DFT results

* Mg2PdSn2 (space group I41/amd), (001) surface, 19.6 Å film: r2SCAN meta-GGA average nearest-neighbour interatomic distance 2.748 Å, slab thickness between the outermost nuclei 17.92 Å, separation of the closest pair of atoms 2.684 Å
* Au4 Hf1 Pd4(001) surface (space group I4/mmm, #139), 7.8 Å thin film: r2SCAN meta-GGA average nearest-neighbour interatomic distance 2.703 Å, slab thickness between the outermost nuclei 5.860 Å, separation of the closest pair of atoms 2.589 Å
* Ga1 O1(100) surface (space group Immm, #71), 9.8 Å thin film: HSE06 hybrid DFT average nearest-neighbour interatomic distance 1.910 Å, slab thickness between the outermost nuclei 8.274 Å, separation of the closest pair of atoms 1.880 Å
* Al3 Ni2 Pt1(10-10) surface (space group P-3m1, #164), 3.6 Å thin film: r2SCAN meta-GGA average nearest-neighbour interatomic distance 2.394 Å, slab thickness between the outermost nuclei 2.426 Å, separation of the closest pair of atoms 2.282 Å
* Zr2TiRuN4 (space group P21/m), (100) surface, 10.2 Å film: r2SCAN meta-GGA average nearest-neighbour interatomic distance 2.070 Å, slab thickness between the outermost nuclei 9.948 Å, separation of the closest pair of atoms 1.914 Å
* Br5 In1 Na4, thin (100)-oriented layer, ~14 Å thick ({310} of the parent cubic lattice), outermost Na replaced by Ag: GGA-PBEsol average nearest-neighbour interatomic distance 2.861 Å, thickness t measured between outermost atomic centres 12.85 Å, shortest interatomic distance between a substituted site and the remainder of the film 2.593 Å
* F2 Tl1 V1(11-20) surface (space group R-3m, #166), 9.8 Å thin film: r2SCAN meta-GGA average nearest-neighbour interatomic distance 2.337 Å, slab thickness between the outermost nuclei 8.049 Å, separation of the closest pair of atoms 1.995 Å
* Ga1 Mg1 Ni1 Ru1(110) surface (space group F-43m, #216), 10.5 Å thin film: r2SCAN meta-GGA average nearest-neighbour interatomic distance 2.530 Å, slab thickness between the outermost nuclei 9.101 Å, separation of the closest pair of atoms 2.451 Å
* Rh3 Ta1, thin (111)-oriented layer, about 11 Å thick, with zinc in place of the outermost rhodium: GGA-PBEsol average nearest-neighbour interatomic distance 2.595 Å, thickness t measured between outermost atomic centres 9.102 Å, shortest interatomic distance between a substituted site and the remainder of the film 2.742 Å
* Cl1 Cs1 F2(001) surface (space group Pnnm, #58), 9.7 Å thin film: HSE06 hybrid DFT average nearest-neighbour interatomic distance 2.126 Å, slab thickness between the outermost nuclei 7.342 Å, separation of the closest pair of atoms 1.842 Å
* ordered GaTe0.25Se0.25S0.5 (space group Pm, #6), ultrathin sheet, 2-layer: HSE06+D3 average nearest-neighbour interatomic distance 2.392 Å, thickness t measured between outermost atomic centres 13.41 Å, average layer spacing d_avg 8.362 Å
* Mn3 Sn1(0001) surface (space group P6_3/mmc, #194), 6.4 Å thin film: GGA-PBEsol average nearest-neighbour interatomic distance 2.534 Å, slab thickness between the outermost nuclei 4.751 Å, separation of the closest pair of atoms 2.484 Å
* cotunnite PbCl2 (space group Pnma), (001) surface, 10.0 Å film: HSE06 hybrid DFT average nearest-neighbour interatomic distance 2.781 Å, slab thickness between the outermost nuclei 8.569 Å, separation of the closest pair of atoms 2.643 Å
* Fr1 Hg1 Li1 Se2(100) surface (space group I-4m2, #119), 8.8 Å thin film: GGA-PBEsol average nearest-neighbour interatomic distance 2.767 Å, slab thickness between the outermost nuclei 8.715 Å, separation of the closest pair of atoms 2.425 Å
* ordered Hf0.5Zr0.5TaSi(100) surface (space group I4mm, #107), 9.5 Å thin film: r2SCAN meta-GGA average nearest-neighbour interatomic distance 2.705 Å, slab thickness between the outermost nuclei 7.841 Å, separation of the closest pair of atoms 2.666 Å
* Ag1 Al1 Mg6(100) surface (space group I4/mmm, #139), 8.9 Å thin film: r2SCAN meta-GGA average nearest-neighbour interatomic distance 2.914 Å, slab thickness between the outermost nuclei 6.804 Å, separation of the closest pair of atoms 2.755 Å